PBEsol gives SrCaCd4Sb4 (P-3m1) (under biaxial strain of -0.5% in the (0001) plane) an energy relative to the unstrained cell of 0.514 meV/atom and a mean in-plane stress, positive in tension of -0.474 GPa. PBE gives Li2SbOF5 (P31) (+0.8% biaxial strain in the (0001) plane) an energy relative to the unstrained cell of -0.052 meV/atom and a mean in-plane stress, positive in tension of 0.591 GPa. MACE-MPA-0 (machine-learned potential) gives Ti2V2Si3Ge (Pm) ([100] axis strained uniaxially by -2.4%) an energy relative to the unstrained cell of 7.237 meV/atom and a uniaxial stress, positive in tension of -6.907 GPa. GFN1-xTB (tight binding) predicts that SiGe (Pmma) (under biaxial strain of +1% in the (001) plane) has an energy relative to the unstrained cell of 1.644 meV/atom and a mean in-plane stress, positive in tension of 1.129 GPa. CHGNet 0.3.0+D3(BJ) (machine-learned potential) gives Ba2Si (Fm-3m) (+1.5% biaxial strain in the (001) plane, other dimensions held) an energy relative to the unstrained cell of 4.181 meV/atom and a mean in-plane stress, positive in tension of 0.996 GPa. EAM (force field) predicts that Fe9CoPt2 (P2/m) (+1.2% shear strain between [001] and [010]) has an energy relative to the unstrained cell of 0.542 meV/atom and a shear stress of 1.256 GPa. PET-OMat-S (machine-learned potential) gives WMo3N4 (P3m1) (-0.8% biaxial strain in the (0001) plane) an energy relative to the unstrained cell of 2.917 meV/atom and a mean in-plane stress, positive in tension of -5.855 GPa. PBE predicts that Cu2InAlS4 (I-4) (-2% biaxial strain in the (001) plane) has an energy relative to the unstrained cell of 4.264 meV/atom and a mean in-plane stress, positive in tension of -1.648 GPa. MEAM (force field) predicts that Pt3Cu (Pmmm) ([001] axis strained uniaxially by -2.4%) has an energy relative to the unstrained cell of 4.311 meV/atom and a uniaxial stress, positive in tension of -4.240 GPa. optB88-vdW predicts that HfPtS4 (P2/m) (+1.5% biaxial strain in the (100) plane) has an energy relative to the unstrained cell of 4.220 meV/atom and a mean in-plane stress, positive in tension of 2.146 GPa. SevenNet-0+D3(BJ) (machine-learned potential) gives NaYbS2 (R-3m) ([0001] axis strained uniaxially by +1%) an energy relative to the unstrained cell of 0.040 meV/atom and a uniaxial stress, positive in tension of 0.059 GPa. PET-MAD-S 1.6 (machine-learned potential) predicts that Ga3Al3P5As (Pmm2) ([100] axis strained uniaxially by -0.5%) has an energy relative to the unstrained cell of 0.190 meV/atom and a uniaxial stress, positive in tension of -0.600 GPa. rigid-ion Morse (force field) gives GeSiO4 (C2) (under biaxial strain of -2% in the (001) plane) an energy relative to the unstrained cell of 4.160 meV/atom and a mean in-plane stress, positive in tension of -1.585 GPa. PET-MAD-S 1.6+D3(BJ) (machine-learned potential) predicts that Mo2Se3Te (P3m1) (under biaxial strain of +0.8% in the (0001) plane) has an energy relative to the unstrained cell of 1.454 meV/atom and a mean in-plane stress, positive in tension of 1.331 GPa. GFN1-xTB (tight binding) gives CuAu-I AlGaAs2 ([100] axis strained uniaxially by -0.5%) an energy relative to the unstrained cell of 0.141 meV/atom and a uniaxial stress, positive in tension of -0.407 GPa. PBEsol predicts that aluminum arsenide (AlAs) (under biaxial strain of +1.5% in the (001) plane) has an energy relative to the unstrained cell of 3.285 meV/atom and a mean in-plane stress, positive in tension of 1.532 GPa. MACE-MPA-0 (machine-learned potential) gives SnSi3Ge4 (Amm2) (-1.2% biaxial strain in the (010) plane) an energy relative to the unstrained cell of 2.635 meV/atom and a mean in-plane stress, positive in tension of -1.526 GPa. SevenNet-0 (machine-learned potential) predicts that RuCo2Cu (Cm) (under biaxial strain of +1.5% in the (100) plane) has an energy relative to the unstrained cell of 4.601 meV/atom and a mean in-plane stress, positive in tension of 4.004 GPa. MACE-MPA-0 (machine-learned potential) predicts that nickel monosilicide (NiSi) (Pmmn) ([010] axis strained uniaxially by +2.4%) (remark: doubtful: it relaxed to a cell whose proportions differ from the given one's by over 8%) has an energy relative to the unstrained cell of 1.864 meV/atom and a uniaxial stress, positive in tension of 2.127 GPa. PBEsol gives wurtzite MgO (P63mc) (+2.25% biaxial strain in the (0001) plane) (remark: doubtful: it relaxed to a cell whose proportions differ from the given one's by over 8%) an energy relative to the unstrained cell of -26.54 meV/atom and a mean in-plane stress, positive in tension of -10.97 GPa. PET-OMat-S (machine-learned potential) predicts that NbFeCo3Cu3 (P-4m2) (-3.6% uniaxial strain along [001], other dimensions held) has an energy relative to the unstrained cell of 11.66 meV/atom and a uniaxial stress, positive in tension of -8.910 GPa. rigid-ion Morse (force field) predicts that Sr2TiSnO6 (Fm-3m) (-2.4% uniaxial strain along [110], other dimensions held) has an energy relative to the unstrained cell of 7.077 meV/atom and a uniaxial stress, positive in tension of -7.626 GPa. PBEsol gives vanadium dioxide(R) (under biaxial strain of +2.4% in the (110) plane) (remark: doubtful) an energy relative to the unstrained cell of 19.99 meV/atom. PET-OMat-S (machine-learned potential) predicts that Fe2CoPd5 (P4/mmm) (under biaxial strain of +0.75% in the (100) plane) has an energy relative to the unstrained cell of 1.460 meV/atom and a mean in-plane stress, positive in tension of 2.192 GPa. PET-OMat-S (machine-learned potential) predicts that Sc2Ta2Al3 (P6/mmm) (under biaxial strain of +1% in the (0001) plane) has an energy relative to the unstrained cell of 2.949 meV/atom and a mean in-plane stress, positive in tension of 2.496 GPa. PET-MAD-S 1.6+D3(BJ) (machine-learned potential) gives a 2D form of Hf2ZrS3Se3 (+0.5% uniaxial strain along the shortest lattice vector) an energy relative to the unstrained cell of 0.228 meV/atom and a uniaxial stress, positive in tension of 0.351 N/m. MACE-MPA-0 (machine-learned potential) gives sodium chromite (NaCrO2) (C2/m) ([001] axis strained uniaxially by +3%) an energy relative to the unstrained cell of 5.092 meV/atom and a uniaxial stress, positive in tension of 4.585 GPa. PBEsol gives Be4La2YScO10 (P1) ([001] axis strained uniaxially by -3%) an energy relative to the unstrained cell of 4.910 meV/atom and a uniaxial stress, positive in tension of -4.958 GPa. PET-OMat-S (machine-learned potential) predicts that CoNiSi4 (R-3m) (under biaxial strain of +2% in the (0001) plane) has an energy relative to the unstrained cell of 7.511 meV/atom and a mean in-plane stress, positive in tension of 4.694 GPa. r2SCAN gives AuIn2Sn2 (C2/c) (under uniaxial strain of +3.6% in the [001] direction, other dimensions fixed) (remark: doubtful) an energy relative to the unstrained cell of 6.870 meV/atom. LDA predicts that rock-salt GaN (Fm-3m) (+0.8% uniaxial strain along [111]) has an energy relative to the unstrained cell of 0.952 meV/atom and a uniaxial stress, positive in tension of 4.176 GPa. LDA predicts that Sc3AlN4 (C2/m) (-2.4% biaxial strain in the (001) plane) has an energy relative to the unstrained cell of 19.72 meV/atom and a mean in-plane stress, positive in tension of -13.47 GPa.